Calculated properties

Task: estimate the DFT (r2SCAN) result for monoclinic Y$_{2}$TaNbO$_{8}$ (space group P2).
Answer: onset energy of strong light absorption (abs. coeff. 10/μm) 4.762 eV, power reflection coefficient at 589 nm 14.41 %, index of refraction at 589 nm 2.224, optical constant k at λ = 589 nm 0.000, index of refraction at 193 nm 2.390 and optical constant k at λ = 193 nm 0.946

Q: What does Hartree-Fock give for Tl2NiSnTe4 (space group I-42m)?
A: The maximum spin magnetic moment on a single atom is 1.889 μ_B.

Task: estimate the HSE12 result for C11b Cr$_{2}$Al (space group I4/mmm) (+2% axial strain along [100] at fixed cross-section).
Answer: computed bandgap 0.00 eV

Task: estimate the DFT (r2SCAN) result for orthorhombic BaSrAl$_{4}$Ge$_{4}$ (space group Cmmm) (strained +4.5% in shear between [100] and [001]) (remark: doubtful: it relaxed to a cell whose proportions differ from the given one's by over 8%).
Answer: average DOS within approximately ±0.2 eV of the Fermi level 0.162 states/eV per atom, E$_{strained}$ − E$_{unstrained}$ 5.133 meV atom⁻¹ and shear stress component 1.497 GPa

Q: What does PET-OMAD-S (machine-learned potential) give for hexagonal Hf$_{4}$ZnGaN$_{2}$ (space group P$\bar{6}$m2) (+1% uniaxial strain parallel to [11$\bar{2}$0])?
A: The volume per atom is 15.2 Å3/atom.

Task: estimate the PET-OMat-S (machine-learned potential) result for trigonal Nb$_{3}$Si$_{5}$C$_{8}$ (space group P3m1) (at a pressure of 6 GPa).
Answer: volume per atom 11.6 Å3/atom

Task: estimate the DFT (PBEsol) result for Cu4ZnGe (space group P-1) (remark: doubtful: it relaxed to a cell whose proportions differ from the given one's by over 8%).
Answer: formation enthalpy -0.02 eV atom⁻¹

Task: estimate the MS1 result for orthorhombic carbon ditelluride (space group Pbcn) (at a pressure of 1 GPa).
Answer: harmonic mean of the directional hole effective masses 0.270 m_0